First-principles data

plumbic oxide [Pnma, #62], Ga_Pb center, sublattice concentration 1/8
functional: DFT-LDA
remark: doubtful: it includes the strain energy of another functional's geometry
substitution energy: 0.2 eV

LaGaAl [P63/mmc, #194], Pb_Ga center, sublattice concentration 1/8
functional: r2SCAN meta-GGA
substitution energy: 0.3 eV

VNiP [P-62m, #189], Fe_Ni center, sublattice concentration 1/9
functional: r2SCAN meta-GGA
substitution energy: 0.5 eV

KLaO2 [P63/mmc, #194], Sr_K center, sublattice concentration 1/8
functional: MS1
remark: doubtful: it includes the strain energy of another functional's geometry
substitution energy: 0.6 eV

CdZn3Se2Te2 [Amm2], As substituting for Te (next to 2 Cd and 2 Zn), 1 in 8
functional: DFT (PBEsol)
substitution energy: 1.1 eV

rutile germanium oxide [P42/mnm, #136], Co_Ge center, sublattice concentration 1/8
functional: HSE06 hybrid DFT
remark: doubtful: it includes the strain energy of another functional's geometry
substitution energy: 2.8 eV

modified-fluorite ruthenium oxide, Au_Ru center, sublattice concentration 1/16
functional: DFT (PBEsol)
substitution energy: 3.4 eV

ordered Hf0.25Zr0.75S1.75Se0.25 [P3m1, #156], La_Zr center (site 1 of 3), sublattice concentration 1/9
functional: r²SCAN+D3(BJ)
substitution energy: 0.9 eV